(001)-oriented polar orthorhombic Hf0.5Zr0.5O2 (space group Pca2_1) between short-circuited (110)-oriented chromium electrodes (8 cation planes thick, ordered alloy, bcc Cr strained to fit the film, abrupt single-domain model, polarization counted from cubic fluorite, planes counted from the interface that the polarization points away from) was studied in r2SCAN+rVV10 (remark: not checked against measurements; the electrode is strained by up to 5.4%), where its mean cation Bader charge in cation plane 7 equals 2.67 e and its mean cation Bader charge in cation plane 8 equals 2.28 e.